Calculated properties

Task: estimate the r2SCAN on r2SCAN+rVV10 geometries result for a surface Ni atom (bonded to 6 Al and 4 Ni, and to Cl of the adsorbate; 0.2 Å below the adsorbate-free surface's top heavy atom; one of 2 alike) beside reacted SiHCl3 (split into Cl2HSi (on Ni) and Cl (on Al and Ni)) on bare NiAl(110) (coverage 1.08 per nm²) (remark: other products may be lower).
Answer: initial-state Bader charge of Ni (no core hole) -1.41 e and Q<sub>Bader</sub> of Ni (final state, incl. core-hole charge) -0.63 e

Q: What does r2SCAN on r2SCAN+rVV10 geometries give for a surface Ni atom (bonded to H and 4 Si, and to Si of the adsorbate; 0.1 Å above the adsorbate-free surface's top heavy atom) beside reacted SiH3 (split into SiH2 (on Ni and Si) and H (on Si)) on clean (010) face of orthorhombic NiSi (Pnma, shortest axis b) (0.89 nm⁻² coverage) (remark: the thin slab distorts; the surface is metastable, as it has a lower form; other products may be lower)?
A: The initial-state Bader charge of Ni (no core hole) is -0.37 e and the Q<sub>Bader</sub> of Ni (final state, incl. core-hole charge) is 0.00 e.